With PBEsol, we obtain for AlC3Cr2Zr2 (P63/mmc, no. 194) a density of 5.895 g/cm³, a mean distance to the nearest neighbour of 2.188 Å, a lattice constant a of 3.141 Å, a lattice constant c of 23.05 Å and a mean distance from the Zr site to its 6 nearest neighbours of 2.314 Å.